First-principles data

DFT (r2SCAN) run on intermetallic Rh5Pb3 (Cmmm, orthorhombic) finished: volume = 17.2 Å³/atom
DFT (r2SCAN) run on Sc2Zr2FeRuCo2 (I4mm, tetragonal), +2.4% isotropic strain within the (001) plane finished: volume = 16.4 Å³/atom
WC run on NaCsTa2S4 (P-3m1) (remark: doubtful: it includes the strain energy of another functional's geometry) finished: formation energy = -1.20 eV/atom
optB88-vdW run on In2B2PSb3 (P3m1, trigonal) finished: volume = 24.3 Å³/atom
r²SCAN+D3(BJ) run on ordered GeS0.5TeSe0.5 (Cm, monoclinic) finished: highest zone-centre vibration of the computed cell = 387.9 cm⁻¹, energy of mixing from Ge2SSe3 and Ge2STe3 in the Cm structure = 5.448 meV/atom
DFT (r2SCAN) run on ordered K0.5Na0.5TlI2 (P2/m, monoclinic), ε_[100] = -3%, uniaxial finished: volume = 41.3 Å³/atom
DFT-PBEsol run on CaO3 (Aea2) finished: formation energy = -1.54 eV/atom
MACE-MPA-0 (machine-learned potential) run on Na2MgSiTe4 (I-42m, tetragonal) finished: volume = 29.8 Å³/atom
DFT (r2SCAN) run on ordered Cs0.5Rb0.5LiS (P4mm, tetragonal) finished: volume = 25.0 Å³/atom
DFT (r2SCAN) run on CuAuCdGeS3Te (P1, triclinic) finished: mean electron effective mass = 0.24 m_e
OFR2 run on intermetallic MgScCo3Ni (R3m, rhombohedral) (remark: doubtful: it includes the strain energy of another functional's geometry) finished: energy of mixing from MgScNi4 and MgScCo4 in the F-43m structure = -0.149 meV/atom
PET-OMAD-S (machine-learned potential) run on intermetallic Zr3Pb (P6_3/mmc, hexagonal) finished: volume = 22.1 Å³/atom
r²SCAN-L run on intermetallic TaCuGa2 (P4/mmm, tetragonal) finished: density of states within about 0.2 eV of the Fermi level = 0.214 states/eV per atom, mean Fermi velocity = 7.866 10⁵ m/s
DFT (r2SCAN) run on Ba2AuO2I (R-3m, rhombohedral) finished: volume = 28.8 Å³/atom
DFT (LDA) run on rubidium indium bismuth chloride Rb2InBiCl6 (R3, rhombohedral) finished: theoretical band gap = 1.96 eV
DFT-PBEsol run on AuGeAs (R3m) finished: volume = 23.8 Å³/atom
DFT-PBEsol run on Li3AgSi2O6 (P2_1, monoclinic) finished: hole mass (harmonic mean over directions) = 3.186 m_e
DFT-PBEsol run on In3P2As (P6_3mc, hexagonal) finished: volume = 26.3 Å³/atom
DFT (LDA) run on intermetallic ScV5 (Cmmm, orthorhombic) finished: density of states within about 0.2 eV of the Fermi level = 1.576 states/eV per atom
DFT-PBEsol run on intermetallic RuPt4 (R-3m, rhombohedral) finished: density of states within about 0.2 eV of the Fermi level = 1.377 states/eV per atom, shear modulus (Hill average) = 98.05 GPa, Young's modulus (Hill average) = 265.1 GPa, elastic constant C11 = 457.4 GPa, elastic constant C12 = 235.6 GPa, elastic constant C13 = 209.2 GPa
RS-DDH+SOC run on Ruddlesden-Popper Ba2ZrO4 (I4/mmm) finished: theoretical band gap = 5.28 eV
vdW-DF-cx run on copper indium tin oxide CuInSn2O6 (R3, rhombohedral) (remark: doubtful: it includes the strain energy of another functional's geometry) finished: formation energy = -1.45 eV/atom
DFT-PBEsol run on Y2AsN (P4/mmm), at 10 GPa finished: volume = 17.9 Å³/atom
PET-OMAD-S (machine-learned potential) run on V2Nb4C3 (P-3m1) finished: formation energy = -0.50 eV/atom
BEEF-vdW run on K2RuO2F (P-3m1) finished: density of states within about 0.2 eV of the Fermi level = 0.562 states/eV per atom, spin polarisation near the Fermi level = -72.33 %, largest spin moment on one atom = 0.742 μB
DFT-PBEsol run on KTbS2 (R-3m) finished: lattice constant a = 4.014 Å, lattice constant c = 21.71 Å, density = 4.311 g/cm³, mean distance to the nearest neighbour = 2.848 Å, mean distance from Tb to its 6 nearest neighbours = 2.744 Å; vs lab value: a = 4.051, c = 21.87 Å (α-NaFeO2 type, X-ray diffraction)
PET-OMat-S (machine-learned potential) run on C11b Cr2Al finished: lowest optical phonon at the zone centre (negative if imaginary) = 222.2 cm⁻¹
DFT (r2SCAN) run on intermetallic MnPd (Cmmm, orthorhombic) (remark: not the ground state) finished: theoretical band gap = 0.00 eV; vs lab value: MnPd (P4/mmm): band gap = 0 eV (metallic, no gap)
DFT (r2SCAN) run on Ba2GaTaO6 (Fm-3m) (remark: without LO-TO splitting) finished: highest zone-center phonon frequency = 789 cm-1
DFT (r2SCAN) run on Ta2Nb3C2N3 (P-6m2, hexagonal) finished: phonon-limited resistivity at 300 K = 36.9 μΩ cm
r²SCAN+D4 run on LiGaSeS (I2_12_12_1, orthorhombic) finished: static dielectric constant = 7.7
DFT (r2SCAN) run on intermetallic MoPt3 (Pm-3m, cubic) finished: density = 18.35 g/cm³, mean distance to the nearest neighbour = 2.793 Å, lattice constant a = 3.950 Å, mean distance from the Mo site to its 12 nearest neighbours = 2.793 Å